r2SCAN+rVV10 gives Zr3GeO8(001) [I-42m] covered by BaNiF6(10-10) [R-3m] a work of interfacial separation of 1.06 J m⁻², a closest atomic contact across the interface of 1.82 Å and an interface dipole potential step ΔV of -0.51 eV.
r2SCAN+rVV10 gives AlAs(110) [F-43m] covered by AgAlSe2(110) [I-42d] (remark: this method missed its lab check) a VBO (AgAlSe2 relative to AlAs) of -0.34 eV and a CBO (AgAlSe2 relative to AlAs) of -0.24 eV.
r2SCAN with HSE06 band edges predicts that V3Pt on N-terminated diamond(001) (remark: this method failed its lab check) has an n-type Schottky barrier of 2.96 eV and a p-type Schottky barrier of 2.34 eV.
r2SCAN with HSE06 band edges predicts that a MoNi3/6H-SiC(000-1) Schottky contact (remark: this method failed its lab check) has an n-type Schottky barrier of 1.42 eV and a p-type Schottky barrier of 1.49 eV.
r2SCAN+rVV10 with HSE06 band edges gives Fd-3m PrPt2(110) on F-43m YNiBi(110) (remark: this method failed a lab check: a barrier's change between two metals on one substrate; 4f levels left out) an n-type Schottky barrier of 0.26 eV and a p-type Schottky barrier of -0.05 eV.
r2SCAN+rVV10 predicts that Imm2 Cu2SnTe3(010) on Fd-3m Lu2Sn2O7(110) (remark: this method failed a lab check: work of separation) has a work of interfacial separation of 0.43 J m⁻².
r2SCAN+rVV10 predicts that RuIn3(001) [P42/mnm] covered by LuPd(100) [Pm-3m] has a closest atomic contact across the interface of 2.78 Å and an interface dipole potential step ΔV of -0.56 eV.
r2SCAN+rVV10 predicts that K(110) on MnP-type NiSi(210) has a work of separation (WoS) of 1.53 J m⁻², a work of adhesion (limited to the metal's work of cohesion) of 0.26 J m⁻², a contact angle θ of 0 degrees and an equilibrium interfacial distance d0 of 1.81 Å.
r2SCAN+rVV10 predicts that CdAs2O6(10-10) [P-31m] covered by V6Si5(010) [Ibam] (remark: this method failed a lab check: work of separation) has a work of interfacial separation of 3.96 J m⁻².
r2SCAN+rVV10 with HSE06 band edges gives a HoAs(100) [Fm-3m] contact on Ge3N4(10-10) [P31c] (remark: this method failed a lab check: a barrier's change between two metals on one substrate; 4f levels left out) an n-type Schottky barrier of 1.92 eV and a p-type Schottky barrier of 1.90 eV.
r2SCAN+rVV10 gives TaSe3(10-1) [P21/m] covered by Sn(110) [I41/amd] a work of interfacial separation of 0.53 J m⁻², a closest atomic contact across the interface of 2.89 Å and a contact potential difference Φ(Sn) − Φ(TaSe3) of -0.69 eV.
r2SCAN+rVV10 gives ZnSiAs2(101) [I-42d] covered by Pt2Si(112) [I4/mmm] a closest atomic contact across the interface of 2.43 Å and an interface dipole potential step ΔV of 0.63 eV.